Simulation summary

crystal  space group  case  theory  surface formation energy [J m⁻²]
Ni2HfGe2  P4/nmm  (100) surface, 5.6 Å film  r²SCAN  1.7
Co3Zn  P4/mmm  (110) surface, 3.6 Å film  SOGGA  2.5
N3O2Zr8  C2/m  (110) facet, slab thickness = 11.0 Å  r2SCAN+D3(BJ)-ATM  2.1
Hf2RhRu  P4/mmm  (110) facet, slab thickness = 6.8 Å  GGA-PBEsol  2.1